We ran HSE06 hybrid DFT on the Mg-C pair (Mg_Si–C_Si) in α-quartz silica (remark: the host may rearrange around C_Si–Mg_Si(+1); C_Si–Mg_Si can rearrange into a lower defect) and found that its trap level Et − Ev (+/0) is 1.23 eV and its donor ionization energy (+/0) is 6.56 eV.
When a Eu atom occupying a Mg lattice site (Eu_Mg) in SnMgAsP (space group I212121, No. 24) is calculated with r2SCAN+rVV10 with HSE06 band edges, the trap level Et − Ev (+/0) is 0.52 eV and the donor ionization energy (+/0) is 1.19 eV.